First-principles data

DFT-HSE06 predicts that a (100) slab of tetragonal Al$_5$Co$_2$Hf [I4/mmm] (d$_{slab}$ = 3.9 Å) (remark: doubtful: it includes the strain energy of another functional's geometry) has a surface energy σ of 2.32 J m⁻².